Computed values

- clean (0001) facet of Co, tetrakis(dimethylamido)hafnium adsorbed on a full inhibitor layer of ethanol (bound by EtOH → C2H5O* + ½ H2; 5.4 per nm²), less one molecule per cell,, 1.47 nm² cell: r2SCAN+rVV10 (remark: the reference layer relaxed to a lower form) shortest distance from the molecule's Hf to an inhibitor's H 3.05 Å, height of the precursor's Hf above the undisturbed layer's top heavy atom 3.6 Å, net Bader charge of the adsorbed molecule 0.02 e
- reaction 2 MoOF4(g) + 3/2 SiH4(g) → Mo(s) + MoO2F2(g) + 3/2 SiF4(g) + 3 H2(g): CCSD(T) with measured sublimation enthalpies reaction enthalpy at 298 K -8.39 eV